r²SCAN+rVV10 shifted to the HSE06 gap predicts that NaSbTeS (space group R3m) has a theoretical energy difference ΔE (absorption onset minus band gap) of 0.35 eV, a lowest photon energy with direct absorption coefficient α_dir ≥ 10 μm⁻¹ of 2.09 eV, a direct contribution to the absorption coefficient at 589 nm of 11 per μm and an ideal solar cell efficiency for a 0.5 μm thick absorber with direct absorption only of 18.3 %. r²SCAN gives Mg₅MnAu₆ (space group Immm) a 44 component of the elastic stiffness tensor in Voigt notation of 58.9 GPa, a 55 component of the elastic stiffness tensor in Voigt notation of 14.7 GPa and a 66 component of the elastic stiffness tensor in Voigt notation of 59.4 GPa.